Calculated properties

[LAK on r2SCAN geometries] a-InGaZnO₄ obtained at a quenching rate of 3 K ps⁻¹, O atom (bonded to 2 In and 2 Ga; 2.69 Å from the defect) at an O vacancy holding one H (charge -1; as H on metal; the missing O was bonded to 1 In, 1 Ga and 2 Zn; nearest metals Zn at 1.6 Å, Zn at 1.9 Å, Ga at 2.2 Å, In at 2.6 Å and Ga at 3.0 Å) (remark: such values missed their lab check; a learned potential made the glass; metals trap two of the electrons, and in HSE06 such forms are almost never as stable as charge +1): quadrupole coupling C_Q of ¹⁷O = -3.75 MHz